{"formula": "amorphous InGaZnO4 of low density (5.24 g/cm³)", "case": "In atom (bonded to 5 O at 2.05 to 2.23 Å), defect-free, quenched sample 2", "xc": "r2SCAN with semicore states", "remark": "such values missed their lab check, which had only other elements; a learned potential made the glass", "indium-115 quadrupolar coupling C_Q [MHz]": 256}